Q: What does rVV10 give for ThFe2Ge2(101) in I4/mmm, No. 139 (3.8-Å-thick slab)?
A: The electronic DOS in a window of about ±0.2 eV centered on the Fermi energy is 0.938 states/eV per atom, the DOS spin polarization near E_F is -57.94 % and the largest atomic spin magnetic moment is 2.026 μB.

Task: estimate the PBEsol+SOC result for a (100) surface slab of CrP2 (~7 Å thick).
Answer: electronic DOS in a window of about ±0.2 eV centered on the Fermi energy 0.571 states/eV per atom

Task: estimate the r2SCAN meta-GGA result for YIrGe(110) in Pnma, No. 62 (3.6-Å-thick slab).
Answer: electronic DOS in a window of about ±0.2 eV centered on the Fermi energy 0.460 states/eV per atom

Q: What does GGA-PBEsol give for the (100) surface of PrMn2Ge2 in I4/mmm (3.9 Å film) (remark: doubtful)?
A: The electronic DOS in a window of about ±0.2 eV centered on the Fermi energy is 1.940 states/eV per atom and the DOS spin polarization near E_F is 61.32 %.

Q: What does DFT-LDA give for AgCu7(110) in P4/mmm, No. 123 (7.4-Å-thick slab) (remark: doubtful)?
A: The electronic DOS in a window of about ±0.2 eV centered on the Fermi energy is 0.373 states/eV per atom.

Task: estimate the r2SCAN meta-GGA result for Zr3CoGe2(001) in Pnma, No. 62 (15.6-Å-thick slab).
Answer: electronic DOS in a window of about ±0.2 eV centered on the Fermi energy 0.731 states/eV per atom

Task: estimate the SOGGA result for Fe3In in P6_3/mmc, No. 194.
Answer: electronic DOS in a window of about ±0.2 eV centered on the Fermi energy 0.653 states/eV per atom, DOS spin polarization near E_F -38.99 % and largest atomic spin magnetic moment 2.345 μB

Task: estimate the GGA-PBEsol result for CaAuInGa(010) in Cmc2_1, No. 36 (15.8-Å-thick slab).
Answer: electronic DOS in a window of about ±0.2 eV centered on the Fermi energy 0.362 states/eV per atom

Task: estimate the GGA-PBEsol result for La3Ta2N6(101) in I4/mmm, No. 139 (7.9-Å-thick slab).
Answer: electronic DOS in a window of about ±0.2 eV centered on the Fermi energy 0.188 states/eV per atom

Q: What does HSE06 hybrid DFT give for HfZr4CN4(010) in Imm2, No. 44 (9.1-Å-thick slab)?
A: The electronic DOS in a window of about ±0.2 eV centered on the Fermi energy is 0.253 states/eV per atom.

Task: estimate the GGA-PBEsol result for ZrNbMn2(110) in P4/mmm, No. 123 (6.5-Å-thick slab).
Answer: electronic DOS in a window of about ±0.2 eV centered on the Fermi energy 1.125 states/eV per atom, DOS spin polarization near E_F -43.07 % and largest atomic spin magnetic moment 1.986 μB

Q: What does HISS give for Ba3Au4(100) in Immm, No. 71 (10.9-Å-thick slab)?
A: The electronic DOS in a window of about ±0.2 eV centered on the Fermi energy is 0.515 states/eV per atom.